{"compound": "Ta5Al3C", "space_group": "P-31m", "system": "In substituting for Al, 1 in 18", "method": "BEEF-vdW", "remark": "doubtful: it includes the strain energy of another functional's geometry", "substitution energy [eV]": 1.5}
{"compound": "MgIr2Sn2", "space_group": "P2/c", "system": "Sb substituting for Sn (4-fold site), 1 in 12", "method": "PET-OMat-S (machine-learned potential)", "substitution energy [eV]": 0.2}
{"compound": "Nb4InC2P", "space_group": "P-6m2", "system": "As substituting for P, 1 in 4", "method": "r²SCAN", "substitution energy [eV]": 0.7}
{"compound": "magnesium mercury tin phosphide (MgHgSn2P4)", "space_group": "I-4, No. 82", "system": "Se-on-P substitution, 1 out of 16", "method": "vdW-DF-cx", "remark": "doubtful: it includes the strain energy of another functional's geometry", "substitution energy [eV]": -0.1}
{"compound": "Ga3NAs2", "space_group": "C2221, No. 20", "system": "Ge-on-Ga substitution (next to 2 N), 1 out of 12", "method": "PET-OMat-S (machine-learned potential)", "substitution energy [eV]": 1.0}
{"compound": "sodium silver indium telluride (NaAgIn2Te4)", "space_group": "I-42m, No. 121", "system": "Ge-on-In substitution, 1 out of 8", "method": "r²SCAN", "substitution energy [eV]": 1.6}
{"compound": "strontium magnesium rhodium oxide (Sr2MgRhO6)", "space_group": "R-3, No. 148", "system": "Cl-on-O substitution, 1 out of 18", "method": "r²SCAN", "remark": "not the ground state; doubtful", "substitution energy [eV]": 0.7}
{"compound": "pyrite-type SiN2", "system": "Sn-on-Si substitution, 1 out of 16", "method": "r2SCAN+rVV10", "substitution energy [eV]": 4.8}
{"compound": "ZrRhNiIn", "space_group": "F-43m", "system": "Cd substituting for In, 1 in 8", "method": "HSE06", "remark": "doubtful: it includes the strain energy of another functional's geometry", "substitution energy [eV]": 0.7}
{"compound": "rock-salt InAs", "space_group": "Fm-3m, No. 225", "system": "Nb-on-In substitution, 1 out of 16", "method": "HSE06", "remark": "doubtful: it includes the strain energy of another functional's geometry", "substitution energy [eV]": -0.5}
{"compound": "rhombohedral GeTe", "system": "Mg-on-Ge substitution, 1 out of 16", "method": "HSE06", "remark": "doubtful: it includes the strain energy of another functional's geometry", "substitution energy [eV]": -1.6}
{"compound": "CrCo3", "space_group": "P4/mmm", "system": "Ir substituting for Co (next to 8 Co and 4 Cr), 1 in 24", "method": "PBEsol", "substitution energy [eV]": -0.2}
{"compound": "lautite (CuAsS)", "system": "P-on-As substitution, 1 out of 16", "method": "PBEsol", "substitution energy [eV]": -0.2}
{"compound": "cobalt copper silicide (Co2CuSi2)", "space_group": "P4/mbm, No. 127", "system": "Au-on-Co substitution, 1 out of 12", "method": "HSE06", "substitution energy [eV]": 2.2}
{"compound": "SnPb4STe4", "space_group": "Cm, No. 8", "system": "Bi-on-Te substitution (site 4 of 4), 1 out of 12", "method": "rVV10", "substitution energy [eV]": 1.4}
{"compound": "wolframite-type TaScO4", "space_group": "P2/c, No. 13", "system": "Au-on-Sc substitution, 1 out of 4", "method": "optB88-vdW", "remark": "doubtful: it includes the strain energy of another functional's geometry", "substitution energy [eV]": 11.5}
{"compound": "TiCoNi2", "space_group": "P4/mmm", "system": "Zn substituting for Ni, 1 in 16", "method": "r²SCAN", "remark": "doubtful", "substitution energy [eV]": 0.5}
{"compound": "Ca-Rh-In-Ga compound Ca2Rh4InGa3", "space_group": "C222, No. 21", "system": "Ba-on-Ca substitution, 1 out of 6", "method": "r2SCAN+SOC", "remark": "doubtful: it includes the strain energy of another functional's geometry", "substitution energy [eV]": 0.6}
{"compound": "tungsten titanium carbide (WTiC2)", "space_group": "P31m, No. 157", "system": "Mn-on-Ti substitution (3-fold site), 1 out of 9", "method": "LDA", "remark": "doubtful: it includes the strain energy of another functional's geometry", "substitution energy [eV]": 1.0}
{"compound": "GaIn2PAs2", "space_group": "P1, No. 1", "system": "S-on-P substitution, 1 out of 6", "method": "HSE06", "remark": "doubtful: it includes the strain energy of another functional's geometry", "substitution energy [eV]": 0.4}
{"compound": "iron cobalt silicide (Fe6CoSi)", "space_group": "P4/mmm, No. 123", "system": "Al-on-Si substitution, 1 out of 4", "method": "r²SCAN", "substitution energy [eV]": 0.1}
{"compound": "strontium tin oxide (SrSnO3)", "space_group": "Imma, No. 74", "system": "Ir-on-Sr substitution, 1 out of 8", "method": "r2SCAN+rVV10", "remark": "doubtful: it includes the strain energy of another functional's geometry", "substitution energy [eV]": 10.6}
{"compound": "CuAu-ordered InCuS2", "system": "Bi-on-S substitution, 1 out of 16", "method": "r²SCAN", "substitution energy [eV]": 2.4}
{"compound": "cubic perovskite NbBaO3", "system": "Si-on-Nb substitution, 1 out of 7", "method": "MACE-MPA-0 (machine-learned potential)", "substitution energy [eV]": 1.5}
{"compound": "B5P3AsSb", "space_group": "R3m, No. 160", "system": "Si-on-P substitution (site 3 of 3), 1 out of 12", "method": "PBEsol", "substitution energy [eV]": 1.1}
{"compound": "hafnium titanium gallium carbide (HfTiGaC)", "space_group": "P-3m1, No. 164", "system": "Ge-on-C substitution (next to 6 Ti), 1 out of 8", "method": "r2SCAN+D3(BJ)-ATM", "substitution energy [eV]": 3.0}
{"compound": "Mg2AuAg", "space_group": "Fm-3m", "system": "Cd substituting for Mg, 1 in 16", "method": "PBEsol", "substitution energy [eV]": 0.5}
{"compound": "Cu2Sc2Sr3O5Se2", "space_group": "I4/mmm, No. 139", "system": "Sb-on-Se substitution, 1 out of 4", "method": "HSE06", "remark": "doubtful: it includes the strain energy of another functional's geometry", "substitution energy [eV]": 2.3}
{"compound": "Ti-Cu-Ga compound Ti6CuGa2", "space_group": "P-62m, No. 189", "system": "Hf-on-Ti substitution (12-fold site), 1 out of 18", "method": "HSE06", "remark": "doubtful: it includes the strain energy of another functional's geometry", "substitution energy [eV]": 0.2}
{"compound": "H2MnP2O7", "space_group": "C2/c, No. 15", "system": "As-on-P substitution, 1 out of 8", "method": "PBEsol", "substitution energy [eV]": 3.8}
{"compound": "Pt-Cu-Zn-Sn compound PtCuZn3Sn2", "space_group": "P63/mmc, No. 194", "system": "Mg-on-Sn substitution, 1 out of 12", "method": "HSE06", "remark": "doubtful", "substitution energy [eV]": -0.7}
{"compound": "tantalum molybdenum carbide (Ta6MoC7)", "space_group": "C2/m, No. 12", "system": "Sc-on-Ta substitution (site 1 of 3), 1 out of 18", "method": "PET-OMat-S (machine-learned potential)", "substitution energy [eV]": -1.1}